the gas-phase protolysis WCl5 + H2O2 → W(OOH)Cl4 + HCl by PBE0-D3(BJ)//ωB97X-D3(BJ) (remark: the same calculation in ωB97M-V missed its lab check on transition metals' reaction enthalpies; strong spin-orbit coupling is left out) => 298 K reaction enthalpy -18.4 kJ/mol
reaction of Al(C2H5)I2 with HI to form AlI3 and C2H6 in the gas phase by r²SCAN-D4//ωB97X-D3(BJ) => 298 K reaction enthalpy -139.1 kJ/mol
gas-phase ligand-exchange reaction Ta(CH3)3Cl2 + GeH4 → TaH(CH3)3Cl + GeH3Cl by r²SCAN-D4//ωB97X-D3(BJ) (remark: not checked against measurements) => 298 K reaction enthalpy 122.5 kJ/mol
gas-phase oxidative addition RhCp + HF → RhHCpF by ωB97M-V//ωB97X-D3(BJ) (remark: this method missed its lab check on transition metals' reaction enthalpies) => 298 K reaction enthalpy -94.1 kJ/mol, molar Gibbs energy change on reaction at 100 °C and a pressure of 1 bar -45.7 kJ/mol, molar Gibbs energy change on reaction at 200 °C and a pressure of 1 bar -32.2 kJ/mol, molar Gibbs energy change on reaction at 300 °C and a pressure of 1 bar -18.6 kJ/mol, molar Gibbs energy change on reaction at 400 °C and a pressure of 1 bar -5.1 kJ/mol
gas-phase ligand-exchange reaction WBr5 + SiH2Cl2 → WBr4Cl + SiH2BrCl by PBE0-D3(BJ)//ωB97X-D3(BJ) (remark: not checked against measurements; strong spin-orbit coupling is left out) => 298 K reaction enthalpy 5.3 kJ/mol
gas-phase conversion of Sb(N(CH3)2)3 to Sb(N(CH3)2)2(SiH3) by SiH4 with elimination of HN(CH3)2 by r²SCAN-D4//ωB97X-D3(BJ) (remark: not checked against measurements) => 298 K reaction enthalpy 3.8 kJ/mol
gas-phase ligand exchange SiH2(CH3)[N(CH3)2] + BH3 ⟶ SiH3N(CH3)2 + BH2CH3 by r²SCAN-D4//ωB97X-D3(BJ) (remark: not checked against measurements) => 298 K reaction enthalpy -11.8 kJ/mol
gas-phase ligand-exchange reaction VCl4 + BH3 → VHCl3 + BH2Cl by r²SCAN-D4//ωB97X-D3(BJ) (remark: not checked against measurements) => 298 K reaction enthalpy 46.2 kJ/mol
reaction of InF3 with PH3 to form In(PH2)F2 and HF in the gas phase by ωB97M-V//ωB97X-D3(BJ) => 298 K reaction enthalpy -33.0 kJ/mol, molar Gibbs energy change on reaction at 100 °C and a pressure of 1 bar -35.3 kJ/mol, molar Gibbs energy change on reaction at 200 °C and a pressure of 1 bar -35.9 kJ/mol, molar Gibbs energy change on reaction at 300 °C and a pressure of 1 bar -36.5 kJ/mol, molar Gibbs energy change on reaction at 400 °C and a pressure of 1 bar -37.3 kJ/mol
reaction of WH3(O)Cl with H2 to form WH4(O) and HCl in the gas phase by PW6B95-D3(BJ)//ωB97X-D3(BJ) (remark: the same calculation in ωB97M-V missed its lab check on transition metals' reaction enthalpies) => 298 K reaction enthalpy 186.6 kJ/mol
oxidative addition PtCl2(CO)2(g) + H2S(g) → PtH(SH)Cl2(CO)2(g) by r²SCAN-D4//ωB97X-D3(BJ) (remark: the same calculation in ωB97M-V missed its lab check on transition metals' reaction enthalpies) => 298 K reaction enthalpy 105.8 kJ/mol
gas-phase insertion MoCp2Cl2 + SiH2 → Mo(SiH2Cl)Cp2Cl by PBE0-D3(BJ)//ωB97X-D3(BJ) (remark: the same calculation in ωB97M-V missed its lab check on transition metals' reaction enthalpies) => 298 K reaction enthalpy -352.4 kJ/mol